HISS gives MgCd5S2Te4 in No. 156 (pressure: 1.5 GPa) a lowest optical phonon at the zone centre (negative if imaginary) of 20.40 cm⁻¹.

SevenNet-l3i5 (machine-learned potential) predicts that CaYSe2 in R-3m has an elastic constant C44 of 38.50 GPa, a Poisson's ratio (Hill average) of 0.305, a longitudinal speed of sound in a polycrystal of 4.326 km/s, a transverse speed of sound in a polycrystal of 2.291 km/s and an elastic Debye temperature of 260.4 K.

DFT (LDA) predicts that W5Mo4 in I4/mmm (-3% biaxial strain in the (100) plane) has a density of states within about 0.2 eV of the Fermi level of 0.559 states/eV per atom.

DFT-r2SCAN gives Y6Ge3SeS2 in C2/m a density of 5.128 g/cm³, a mean distance to the nearest neighbour of 2.859 Å, a lattice constant a of 7.073 Å, a lattice constant b of 12.25 Å, a lattice constant c of 7.090 Å and a β of the conventional cell of 109.4 °.

DFT-HSE06 predicts that Pt3Sn2S2 in No. 166 has a formation energy of -0.45 eV per atom.

DFT (LDA) gives Sr5MgS6 in No. 12 (uniaxial strain ε = +2.4% along [010]) a calculated smallest direct gap of 2.700 eV.

HISS predicts that RePt3 in No. 139 (remark: without LO-TO splitting) has a highest zone-center phonon of 204 cm⁻¹.

DFT-HSE06 predicts that AuAs in No. 164 has a calculated band gap of 0.00 eV.